Computed values

formula	space group	system	functional	remark	result
tetragonal ordered AlSb0.5As0.5	P-4m2	O in an interstitial position (O_i), an ordered alloy, with the pure elements as reservoirs	HSE06	not converged with the cell's size; a lower state may be missing; not checked against measurements	E_f(q = 0, EF = E_VBM) -1.81 eV
ferroelectric Ta2Bi2SrO9	-	Na on the Sr site (NaSr), with the pure elements as reservoirs	HSE06	not checked against measurements	E_f(q = -1, EF = E_VBM) 5.49 eV
rhombohedral YOF	R-3m	As on O's site, with the pure elements as reservoirs	HSE06	an unsure finite-size correction; not checked against measurements	E_f(q = +7, EF = E_VBM) -7.87 eV
Si2CN4	Aea2	Sn on Si's site, with chemical potentials relative to the elements of 0 eV for Sn and -2.98 eV for Si	r2SCAN with HSE06 band edges	the host itself is unstable; the chemical potentials are unsure; not converged with the cell's size; not checked against measurements	E_f(q = 0, EF = E_VBM) 1.11 eV; E_f(q = -1, EF = E_VBM) 4.83 eV; E_f(q = -2, EF = E_VBM) 8.41 eV; defect formation energy E^f for a mid-gap Fermi level 1.11 eV
rhombohedral ordered PbZr0.5Ti0.5O3	R3m	Fe on the Pb site (FePb), on the 3a site with 9 O neighbours at a mean 2.77 Å, in the growth that favours it most, with chemical potentials relative to the elements of -0.53 eV for Fe and 0 eV for Pb	r2SCAN with HSE06 band edges	a lower state may be missing; not checked against measurements	E_f(q = +4, EF = E_VBM) -1.31 eV; E_f(q = +3, EF = E_VBM) -2.01 eV; E_f(q = +2, EF = E_VBM) -1.65 eV; E_f(q = +1, EF = E_VBM) -0.67 eV; E_f(q = 0, EF = E_VBM) 1.33 eV; E_f(q = -1, EF = E_VBM) 4.32 eV
cubic ordered Ga0.75Al0.25P	P-43m	Ti in an interstitial position (Ti_i), an ordered alloy, in the growth that favours it most, with chemical potentials relative to the elements of -1.6 eV for Ti	r2SCAN with HSE06 band edges	a lower state may be missing; the defect may not keep this charge in a larger cell; not checked against measurements	E_f(q = -2, EF = E_VBM) 9.14 eV
monoclinic BiSbTe3	P2/m	Ag in an interstitial position (Ag_i), an ordered alloy, in the growth that favours it most, with chemical potentials relative to the elements of -0.01 eV for Ag	r2SCAN+rVV10 with HSE06 band edges	an unsure finite-size correction; a lower state may be missing; not checked against measurements	E_f(q = +1, EF = E_VBM) 0.15 eV; E_f(q = -1, EF = E_VBM) 1.57 eV; defect formation energy E^f for a mid-gap Fermi level 0.46 eV
rhombohedral Sb2Te3	R-3m	Pt on Sb's site, with the pure elements as reservoirs	HSE06	an unsure finite-size correction; a hybrid suits this metal reservoir poorly; not checked against measurements	E_f(q = +1, EF = E_VBM) -0.20 eV
rhombohedral AlLaO3	R-3c	Nb on the La site (NbLa), with the pure elements as reservoirs	HSE06	a hybrid suits this metal reservoir poorly; not checked against measurements	E_f(q = -2, EF = E_VBM) 16.00 eV
cubic ordered AlSb0.75As0.25	P-43m	S on the Sb site (SSb), an ordered alloy, in the growth that favours it most, with chemical potentials relative to the elements of -2.1 eV for S and -0.48 eV for Sb	r2SCAN+rVV10 with HSE06 band edges + a hydrogenic model with r2SCAN's band mass	not checked against measurements	E_f(q = 0, EF = E_VBM) 1.46 eV
ZrSiO4	I41/amd	Ni on Si's site, in the growth that favours it most, with chemical potentials relative to the elements of -1.31 eV for Ni and -7.11 eV for Si	r2SCAN with HSE06 band edges	not checked against measurements	E_f(q = +1, EF = E_VBM) 1.81 eV; E_f(q = 0, EF = E_VBM) 2.85 eV; E_f(q = -1, EF = E_VBM) 4.65 eV; E_f(q = -2, EF = E_VBM) 8.34 eV; E_f(q = -3, EF = E_VBM) 14.38 eV; defect formation energy E^f for a mid-gap Fermi level 1.43 eV
tetragonal ordered Ga0.5Al0.5Sb	P-4m2	vanadium on the Ga site, an ordered alloy, in the growth that favours it most, with chemical potentials relative to the elements of -0.36 eV for V and -0.29 eV for Ga	r2SCAN+rVV10 with HSE06 band edges	the defect may not keep this charge in a larger cell; not checked against measurements	E_f(q = -2, EF = E_VBM) 3.94 eV
rhombohedral Bi2Te3	R-3m	Fe on the Bi site (FeBi), in the growth that favours it most, with chemical potentials relative to the elements of -0.1 eV for Fe and -0.52 eV for Bi	r2SCAN+rVV10 with HSE06 band edges	the defect may not keep this charge in a larger cell; not checked against measurements	E_f(q = +3, EF = E_VBM) 1.40 eV; E_f(q = +2, EF = E_VBM) 1.20 eV
InAlP2	P-4m2	C on In's site, in the growth that favours it most, with chemical potentials relative to the elements of 0 eV for C and -0.76 eV for In	r2SCAN with HSE06 band edges	not checked against measurements	E_f(q = +1, EF = E_VBM) 2.92 eV; E_f(q = 0, EF = E_VBM) 4.18 eV; E_f(q = -1, EF = E_VBM) 5.74 eV; E_f(q = -2, EF = E_VBM) 8.14 eV; defect formation energy E^f for a mid-gap Fermi level 4.05 eV
alpha-As2Te3	-	Ag in an interstitial position (Ag_i), in the growth that favours it most, with chemical potentials relative to the elements of -0.12 eV for Ag	r2SCAN+rVV10 with HSE06 band edges	a lower state may be missing; the defect may not keep this charge in a larger cell; not checked against measurements	E_f(q = +2, EF = E_VBM) 0.55 eV
As2Se3	C2/m	Sr on As's site, on the 4i site with 3 Se neighbours at a mean 2.47 Å, in the growth that favours it most, with chemical potentials relative to the elements of -4.83 eV for Sr and -0.31 eV for As	r2SCAN+rVV10 with HSE06 band edges + a hydrogenic model with r2SCAN's band mass	not checked against measurements	E_f(q = 0, EF = E_VBM) 1.13 eV
beta-Ga2O3	-	Ca on the Ga site (CaGa), on the 4i site with 6 O neighbours at a mean 2.00 Å, in the growth that favours it most, with chemical potentials relative to the elements of -5.67 eV for Ca and -3.57 eV for Ga	r2SCAN with HSE06 band edges	not checked against measurements	E_f(q = +1, EF = E_VBM) 2.33 eV
normal spinel Al2MgO4	-	Nb on the Mg site (NbMg), with the pure elements as reservoirs	HSE06	a hybrid suits this metal reservoir poorly; not checked against measurements	E_f(q = -2, EF = E_VBM) 20.12 eV
cubic ordered Ga0.25Al0.75P	P-43m	Cl in an interstitial position (Cl_i), an ordered alloy, in the growth that favours it most, with chemical potentials relative to the elements of -1.88 eV for Cl	r2SCAN with HSE06 band edges	a lower state may be missing; not checked against measurements	E_f(q = +1, EF = E_VBM) 2.92 eV; E_f(q = -1, EF = E_VBM) 5.69 eV; defect formation energy E^f for a mid-gap Fermi level 4.07 eV
B-Nb2O5	C2/c	Na on the Nb site (NaNb), in the growth that favours it most, with chemical potentials relative to the elements of -3.28 eV for Na and -7.36 eV for Nb	r2SCAN with HSE06 band edges	not checked against measurements	E_f(q = 0, EF = E_VBM) 6.01 eV; E_f(q = -1, EF = E_VBM) 7.79 eV; E_f(q = -2, EF = E_VBM) 10.07 eV; E_f(q = -4, EF = E_VBM) 13.08 eV; defect formation energy E^f for a mid-gap Fermi level 4.96 eV
luzonite Ga0.75Al0.25As	-	W on the Ga site (WGa), an ordered alloy, in the growth that favours it most, with chemical potentials relative to the elements of 0 eV for W and -0.75 eV for Ga	r2SCAN with HSE06 band edges	not checked against measurements	E_f(q = +3, EF = E_VBM) 2.72 eV; E_f(q = +1, EF = E_VBM) 1.89 eV; E_f(q = 0, EF = E_VBM) 2.87 eV; E_f(q = -1, EF = E_VBM) 4.38 eV; defect formation energy E^f for a mid-gap Fermi level 2.72 eV
triclinic ordered GeSe0.25S0.75	P-1	O in an interstitial position (O_i), an ordered alloy, in the growth that favours it most, with chemical potentials relative to the elements of -2.85 eV for O	r2SCAN+rVV10 with HSE06 band edges	a lower state may be missing; not checked against measurements	E_f(q = 0, EF = E_VBM) 1.44 eV; E_f(q = -1, EF = E_VBM) 2.84 eV; E_f(q = -2, EF = E_VBM) 3.49 eV; defect formation energy E^f for a mid-gap Fermi level 1.44 eV
monoclinic Al7BN8	Cm	Nb on the B site (NbB), an ordered alloy, in the growth that favours it most, with chemical potentials relative to the elements of -0.81 eV for Nb and -0.9 eV for B	r2SCAN with HSE06 band edges	the host itself is unstable; the chemical potentials are unsure; not converged with the cell's size; not checked against measurements	E_f(q = +2, EF = E_VBM) -5.26 eV; E_f(q = +1, EF = E_VBM) -2.66 eV; E_f(q = 0, EF = E_VBM) 0.56 eV; E_f(q = -1, EF = E_VBM) 5.25 eV; E_f(q = -2, EF = E_VBM) 10.59 eV; E_f(q = -3, EF = E_VBM) 15.97 eV
monoclinic ZrO2	P21/c	Ta in an interstitial position (Ta_i), with the pure elements as reservoirs	HSE06	a lower state may be missing; a hybrid suits this metal reservoir poorly; not checked against measurements	E_f(q = 0, EF = E_VBM) 5.47 eV; E_f(q = -1, EF = E_VBM) 10.19 eV